Calculated properties

The (110) surface plane of As1 Cd2 Cl1 Sb2 (space group C2/c) was studied in r²SCAN+rVV10, where its surface energy σ equals 0.4 J m-2.

Within r²SCAN+rVV10, the (110) surface plane of Ag2 Hg1 S4 Si1 (space group I4̄2m) is found to have a surface energy σ of 0.5 J m-2.